Computed values

| Compound | Space group | System | Functional | me* [m0] |
|---|---|---|---|---|
| potassium telluride (K2Te) | #225 | +2% axial strain in the [001] direction | SCAN | 0.31 |